Calculated properties

Q: What does PBE give for strontium silicide (SrSi2) (I4/mmm, tetragonal)?
A: The density is 2.779 g/cm³, the mean distance to the nearest neighbour is 2.509 Å, the lattice constant a is 4.505 Å, the lattice constant c is 8.465 Å and the mean distance from the Si site to its first shell of neighbours is 2.196 Å.
Measurements on SrSi2 (cubic, P4332) find a density of 3.35 g/cm³.

Task: estimate the GFN1-xTB (tight binding) result for MoS2Se2W (P-6m2, hexagonal) (remark: doubtful: it relaxed to a cell whose proportions differ from the given one's by over 8%; without LO-TO splitting).
Answer: highest zone-center phonon 436 cm-1